Simulation summary

## Na₂Se·5H₂O (space group Cmcm)
r2SCAN+rVV10 shifted to the HSE06 gap results
index of refraction for a-polarized light (589 nm): 1.71
refractive index n along [010] at λ = 589 nm: 1.65
refractive index along the c axis at 589 nm: 1.72

## VNa₃O₃S (space group R3c)
r2SCAN shifted to the HSE06 gap results
real part of the refractive index at 589 nm with the electric field perpendicular to c: 1.89
refractive index along the c axis at 589 nm: 2.03

## RhFr₂O₃ (space group Cmcm)
r2SCAN+rVV10 shifted to the HSE06 gap results
index of refraction for a-polarized light (589 nm): 3.01
refractive index n along [010] at λ = 589 nm: 1.98
refractive index along the c axis at 589 nm: 1.78

## AlGaMgF₆ (space group P312)
r2SCAN shifted to the HSE06 gap results
real part of the refractive index at 589 nm with the electric field perpendicular to c: 1.52
refractive index along the c axis at 589 nm: 1.51

## CrLaBa₂O₆ (space group C2/m)
r2SCAN+U shifted to the HSE06 gap results
refractive index n along [010] at λ = 589 nm: 2.56
refractive index at 589 nm for light polarized at 26° to a: 2.64
n(589 nm) at 61° from c: 2.71

## C₈H₁₂CdN₁₀O₂ (space group Cc)
r2SCAN+rVV10 shifted to the HSE06 gap results
refractive index at 589 nm for light polarized at 11° to a: 1.55
refractive index n along [010] at λ = 589 nm: 1.73
n(589 nm) at 33° from c: 1.78

## Ag₂RbFrTe₂ (space group P3̄m1)
r2SCAN+rVV10 shifted to the HSE06 gap results
real part of the refractive index at 589 nm with the electric field perpendicular to c: 3.03
refractive index along the c axis at 589 nm: 2.26

## La2WO6 (space group Pbca)
r2SCAN shifted to the HSE06 gap results
index of refraction for a-polarized light (589 nm): 2.16
refractive index n along [010] at λ = 589 nm: 2.17
refractive index along the c axis at 589 nm: 2.16

## BaGa2Se4 (space group Cccm)
r2SCAN+rVV10 shifted to the HSE06 gap results
index of refraction for a-polarized light (589 nm): 2.61
refractive index n along [010] at λ = 589 nm: 2.42
refractive index along the c axis at 589 nm: 2.43

## Ag₄P₂S₇ (space group C2/c)
r2SCAN shifted to the HSE06 gap results
refractive index n along [010] at λ = 589 nm: 2.57
n(589 nm) at 50° from c: 2.58
refractive index at 589 nm for light polarized at 34° to a: 2.66

## CsCuBr2Cl (space group I4/mmm)
r2SCAN+rVV10 shifted to the HSE06 gap results
real part of the refractive index at 589 nm with the electric field perpendicular to c: 0.56
refractive index along the c axis at 589 nm: 2.09

## ScHgKCl₆ (space group P3̄1c)
r2SCAN+rVV10 shifted to the HSE06 gap results
real part of the refractive index at 589 nm with the electric field perpendicular to c: 1.85
refractive index along the c axis at 589 nm: 1.80

## Rb₂VO₈P₂ (space group P2₁2₁2₁)
r2SCAN+U shifted to the HSE06 gap results
index of refraction for a-polarized light (589 nm): 1.58
refractive index n along [010] at λ = 589 nm: 1.60
refractive index along the c axis at 589 nm: 1.66

## Li2OsO5 (space group Cc)
r2SCAN shifted to the HSE06 gap results
refractive index along the c axis at 589 nm: 2.25
refractive index n along [010] at λ = 589 nm: 2.38
refractive index along a* (λ = 589 nm): 2.51

## Sr3GeBr2 (space group Immm)
r2SCAN+rVV10 shifted to the HSE06 gap results
index of refraction for a-polarized light (589 nm): 2.19
refractive index n along [010] at λ = 589 nm: 2.96
refractive index along the c axis at 589 nm: 3.16

## PdAgSbO₄ (space group Imma)
r2SCAN shifted to the HSE06 gap results
index of refraction for a-polarized light (589 nm): 2.42
refractive index n along [010] at λ = 589 nm: 2.40
refractive index along the c axis at 589 nm: 2.36

## FeMnBiSrO₆ (space group R3)
r2SCAN+U shifted to the HSE06 gap results
real part of the refractive index at 589 nm with the electric field perpendicular to c: 2.80
refractive index along the c axis at 589 nm: 2.79

## MgCdSn2P4 (space group I-4)
r2SCAN+rVV10 shifted to the HSE06 gap results
real part of the refractive index at 589 nm with the electric field perpendicular to c: 3.49
refractive index along the c axis at 589 nm: 3.50

## V₃Ca₅O₁₃ (space group P6₃/m)
r2SCAN shifted to the HSE06 gap results
real part of the refractive index at 589 nm with the electric field perpendicular to c: 1.93
refractive index along the c axis at 589 nm: 1.90

## In₂Cd₃F₈ (space group C2/m)
r2SCAN+rVV10 shifted to the HSE06 gap results
n(589 nm) at 41° from c: 1.86
refractive index at 589 nm for light polarized at 21° to a: 1.88
refractive index n along [010] at λ = 589 nm: 1.89

## C10H20MnO12 (space group P-1)
r2SCAN+U+rVV10 shifted to the HSE06 gap results
refractive index at 589 nm for light polarized at 50° to a: 1.52
n(589 nm) at 31° from c: 1.72
refractive index at 589 nm for light polarized at 33° to b: 1.76

## AcNd₂Rb₃S₆ (space group C2/m)
r2SCAN+rVV10 shifted to the HSE06 gap results
refractive index at 589 nm normal to the ab plane: 2.14
refractive index n along [010] at λ = 589 nm: 2.26
index of refraction for a-polarized light (589 nm): 2.26

## OsTl₂KCl₈ (space group P2/m)
r2SCAN+rVV10 shifted to the HSE06 gap results
n(589 nm) at 4° from c: 1.12
refractive index n along [010] at λ = 589 nm: 2.20
refractive index at 589 nm for light polarized almost perpendicular to the bc plane: 2.26

## 4M-YSeF
r2SCAN shifted to the HSE06 gap results
refractive index n along [010] at λ = 589 nm: 2.24
refractive index along the c axis at 589 nm: 2.28
refractive index along a* (λ = 589 nm): 2.43